{"formula": "copper fluoride CuF3", "sg": "C2/m", "case": "under biaxial strain of -1.6% in the (001) plane", "xc": "r2SCAN+D3(BJ)", "lowest optical-branch frequency at the BZ center (negative for an imaginary mode) [cm-1]": 167.6}
{"formula": "Fe-Ni compound Fe3Ni2", "sg": "C2/m", "xc": "PBEsol", "E_f [eV atom⁻¹]": 0.03}
{"formula": "Y2Ir2Li", "sg": "Immm", "xc": "r2SCAN", "λe-ph": 0.252, "average distance an electron travels between collisions at 300 K [nm]": 11.07}
{"formula": "Ti2ZrMo2", "sg": "R-3m", "xc": "r2SCAN+SOC", "E_f [eV atom⁻¹]": -0.06}
{"formula": "Mg2ZnCd3Se2Te4", "sg": "C2", "xc": "MVS", "electron effective mass m* [m₀]": 0.20}
{"formula": "Y-Zr-In compound YZrIn2", "sg": "Fm-3m", "xc": "r2SCAN+D3(BJ)-ATM", "average DOS within approximately ±0.2 eV of the Fermi level [states/eV per atom]": 1.126, "mean carrier speed at the Fermi energy [10⁵ m/s]": 3.057}
{"formula": "Ca-Ag-In compound CaAg2In", "sg": "Fm-3m", "xc": "r2SCAN", "average DOS within approximately ±0.2 eV of the Fermi level [states/eV per atom]": 0.411, "mean carrier speed at the Fermi energy [10⁵ m/s]": 8.335, "intraband plasma frequency ωp (isotropic average) [eV]": 6.378, "direction-averaged ρλ [10⁻¹⁶ Ω m²]": 11.53}
{"formula": "Al4BP5", "sg": "R3m", "case": "at the lattice parameters of Al4BAs5", "xc": "PET-OMAD-S (machine-learned potential)", "lowest optical-branch frequency at the BZ center (negative for an imaginary mode) [cm-1]": 77.19}
{"formula": "MgCd2F6", "sg": "P-31m", "case": "on the lattice of MgZn2F6", "xc": "r2SCAN", "calculated band gap [eV]": 4.84}
{"formula": "Ti-Co compound Ti5Co", "sg": "P4/mmm", "xc": "HSE06", "spin polarization near the Fermi level [%]": 3.28, "maximum local spin moment [μB]": 1.638}
{"formula": "cesium lithium bromide Cs3LiBr4", "sg": "Pm-3m", "xc": "r2SCAN", "remark": "doubtful", "mh* (harmonic average over directions) [m₀]": 1.448}
{"formula": "Mg-Au-Cu-Sn compound MgAuCuSn", "sg": "F-43m", "case": "at the lattice parameters of MgNiCuSn", "xc": "r2SCAN+rVV10", "average DOS within approximately ±0.2 eV of the Fermi level [states/eV per atom]": 0.203, "mean carrier speed at the Fermi energy [10⁵ m/s]": 10.70, "intraband plasma frequency ωp (isotropic average) [eV]": 6.513, "direction-averaged ρλ [10⁻¹⁶ Ω m²]": 13.55}
{"formula": "RbGeP", "sg": "R3m", "xc": "r2SCAN", "lowest optical-branch frequency at the BZ center (negative for an imaginary mode) [cm-1]": 72.98, "mean κ_lat (T = 300 K) [W m-1 K-1]": 4.211, "phonon thermal conductivity perpendicular to the c-axis at 300 K [W m-1 K-1]": 5.082, "lattice thermal conductivity κL along c at 300 K [W m-1 K-1]": 2.469, "average lattice thermal conductivity of the isotopically pure crystal at 300 K [W m-1 K-1]": 4.375}
{"formula": "Zn5Se2Te3", "sg": "R3m", "xc": "r2SCAN", "lowest optical-branch frequency at the BZ center (negative for an imaginary mode) [cm-1]": 32.53}
{"formula": "RbMgBiBr6", "sg": "P312", "case": "on the lattice of CsMgBiBr6", "xc": "PBEsol", "remark": "without LO-TO splitting", "highest optical phonon frequency at Γ [cm-1]": 235}
{"formula": "Pb5C4Ge", "sg": "I-4m2", "case": "under biaxial strain of +0.5% in the (001) plane", "xc": "rev-vdW-DF2", "calculated band gap [eV]": 0.00}